First-principles data

With r²SCAN molecular dynamics, we obtain for one impact of a neutral 15 eV Ar atom on pristine MgO(100) (normal incidence, aimed 0.1 Å from the highest atom (O), path passing 0.09 Å from O at the top and 0.10 Å from Mg 2.1 Å below the top, slab at 0 K) (remark: not checked against measurements; the total energy wasn't well conserved; one trajectory, not a mean) a kinetic energy of the reflected argon atom of 3.75 eV and an energy ratio E1/E0 of the scattered Ar projectile of 25.0 %.

With r²SCAN molecular dynamics, we obtain for one impact of a neutral 15 eV Ar atom on amorphous SiO2 with Si-CH3 at a density of 4.1 nm⁻² (θ = 0°, aim point 0.1 Å from the topmost Si atom, impact parameters 1.28 Å to H at 1.7 Å above the top and 1.40 Å to C at 0.8 Å above the top, T = 0 K) (remark: not checked against measurements; the total energy wasn't well conserved; the error in the total energy is over a tenth of the energy lost; one trajectory, not a mean; a learned potential made the glass) a kinetic energy of the reflected argon atom of 2.75 eV and an energy ratio E1/E0 of the scattered Ar projectile of 18.3 %.